underdense amorphous InGaZnO4 of density 4.75 g/cm³, O atom (bonded to 3 In at 2.07 to 2.11 Å), defect-free, quenched sample 2 / r2SCAN with semicore states (remark: such values missed their lab check; a learned potential made the glass) / NQCC C_Q for ¹⁷O: 4.86 MHz